Relaxed structures from a DFT study of the gas-phase ligand exchange WOF4 + AlI3 → WOF3I + AlFI2

They can include metastable forms and fragments. Learned potentials proposed many of the starting structures.

The products' complex (1 Al, 4 F, 3 I, 1 O and 1 W atoms, singlet), relaxed in ωB97X-D3(BJ):
10
pbc="F F F"
W -0.462 -1.268 -0.12
F 1.261 0.157 0.076
F -1.088 0.726 0.004
F -0.232 -0.759 -1.877
F -0.405 -1.038 1.708
O -1.949 -2.002 -0.248
Al 0.436 1.71 0.153
I 0.759 3.035 -1.862
I 1.124 -3.274 -0.2
I 0.554 2.713 2.367

The products' complex (1 Al, 4 F, 3 I, 1 O and 1 W atoms, singlet), relaxed in ωB97X-V:
10
pbc="F F F"
W -0.466 -1.274 -0.122
F 1.248 0.163 0.074
F -1.081 0.723 0.005
F -0.234 -0.769 -1.877
F -0.401 -1.051 1.704
O -1.958 -1.998 -0.247
Al 0.439 1.729 0.156
I 0.761 3.059 -1.877
I 1.132 -3.309 -0.206
I 0.56 2.728 2.39

An intermediate (1 Al, 4 F, 3 I, 1 O and 1 W atoms, singlet), relaxed in ωB97X-D3(BJ):
10
pbc="F F F"
W -1.411 0.074 0.327
F 0.431 -0.732 0.676
F -2.799 1.051 -0.341
F -1.459 -1.176 -1.027
F -0.755 1.455 1.358
O -2.162 -0.811 1.523
Al 1.851 -0.18 -0.34
I 2.577 -2.094 -1.66
I 3.371 1 1.154
I 0.354 1.412 -1.67
